The Y(Hf)-Ti(Hf) complex in baddeleyite-type hafnia (q = 0, S = 1/2, approximately C1 symmetry) was studied in DD-PBE0 on HSE06 geometries (remark: a lower, rearranged state exists), where its total spin population on the Hf atoms equals -0.03 electrons, its total spin population on the O atoms equals 1.04 electrons, its total spin population on the Ti atoms equals -0.02 electrons and its total spin population on the Y atoms equals 0.01 electrons.